Simulation summary

gaseous Hf(EtCp)(NMe2), name: (dimethylamido)(ethylcyclopentadienyl)hafnium; B2GP-PLYP-D3(BJ)//ωB97X-D3(BJ); singlet–triplet electronic energy gap (E_T − E_S) 0.16 eV
V_O–N complex near the a-HfO2/a-In2O3 interface, 6.5 Å from interface 1 on the amorphous In2O3 side; HSE06 hybrid DFT (remark: one site in one model); total spin magnetization in charge state +4 1 Bohr magnetons; d_min of the N atom (bond to O, q = +4) 1.315 Å; IAO atomic charge of N for the defect in charge state +4 0.12 e; largest atomic Hirshfeld spin population, on N, charge state +4 0.49 Bohr magnetons
gas-phase reaction Zn(C2H5)I → ZnHI + C2H4; PBE0-D3(BJ) (remark: the same calculation in ωB97M-V missed its lab check on main-group barriers); one-step enthalpy of activation, 298 K 204.0 kJ/mol; entropy of activation at 298 K and 1 bar for a single step -9 J/(mol K)
MeCpH adsorbed on Pt(111), MeCpH: 1-methylcyclopentadiene; rev-vdW-DF2 (remark: this method missed its lab check); E_ad (negative = bound) -2.42 eV; formation energy relative to CH4(g) and H2(g) 4.06 eV
gas-phase silyl group transfer between RhH(CO)4 and Si2H6 producing Rh(SiH3)(CO)4 and SiH4; transition-state theory with Eckart tunneling on PW6B95-D3(BJ)//ωB97X-D3(BJ) (remark: not checked against measurements); log10(k_∞/cm³ molecule⁻¹ s⁻¹) at 100 °C -41.6; log10(k_∞/cm³ molecule⁻¹ s⁻¹) at 200 °C -35.9; log10(k_∞/cm³ molecule⁻¹ s⁻¹) at 300 °C -32.1; log10(k_∞/cm³ molecule⁻¹ s⁻¹) at 400 °C -29.5
ZnInGaO4 in R3m, Mn on Zn's site; DD-RSH-CAM (remark: less sure for a partly filled d or f shell; the host's gap may be too wide; this method missed its lab check); (3+/2+) charge transition level above the VBM 0.59 eV; (3+/2+) charge transition level below the CBM 3.88 eV; (2+/+) charge transition level above the VBM 0.96 eV; (2+/+) charge transition level below the CBM 3.51 eV; (+/0) charge transition level above the VBM 2.70 eV; donor ionization energy (+/0) 1.76 eV
gas-phase dissociation GeH2(iPr) → GeH2 + iPr; r2SCAN-D4//ωB97X-D3(BJ) (remark: not checked against measurements); bond dissociation energy at 0 K 1.86 eV
lithium–nickel neutral-atom pair in isolation, most stable electronic state found, E = 0 for the dissociated atoms; scalar-relativistic MP2 (remark: not checked against measurements; less sure, as one determinant describes the pair poorly); interaction energy at a separation of 1 Å 11.99 eV; interaction energy at a separation of 1.1 Å 7.777 eV; interaction energy at a separation of 1.2 Å 5.173 eV
gas-phase dissociative ionization e⁻ + ZrCl4(NHMe2) → ZrCl3(NHMe2)⁺ + Cl + 2 e⁻; r2SCAN-D4//ωB97X-D3(BJ) (remark: not checked against measurements); E_th (thermochemical, 0 K) 10.63 eV
2-atom Rh cluster on bare Si0.5Ge0.5(100), with buckled dimers (p(2×2)), most stable structure found, including reactions with the surface; r2SCAN+rVV10 (remark: this method missed its lab check; an atom lies within the surface; it reacts with the surface, and a lower structure may well be missing); E_form per atom (vs. bulk metal) 0.42 eV; energy released per atom on forming the adsorbed cluster from free gas-phase atoms (positive if exothermic) 5.37 eV
monoclinic HfO2 in P21/c, Co on Hf's site, charge -2, spin 3/2, about C1 symmetry, nucleus: O with 3 Hf at 2.09 to 2.17 Å and 1 Co at 2.29 Å, 2.29 Å from the atom with the most spin; HSE06 hybrid DFT; ¹⁷O HFC principal value A_ii (lowest in magnitude) -7.02 MHz; oxygen-17 hyperfine interaction tensor eigenvalue with the middle absolute value -7.18 MHz; ¹⁷O principal hyperfine coupling constant (largest in magnitude) -12.6 MHz; core correction A_1c to the ¹⁷O Fermi-contact hyperfine coupling 0.81 MHz
elementary step *HCHO → *HCO + *H on Ir(111) in the presence of 1.9 adsorbed MeCp per nm², periodic surface cell of 1.61 square nanometres; optB88-vdW//rev-vdW-DF2 (remark: the same calculation in rev-vdW-DF2 missed its lab check on clean surfaces' barriers; any barrier to entering the layer is left out; the saddle is mainly another motion than the bond's breaking); saddle-point energy with respect to the gaseous reactant -0.81 eV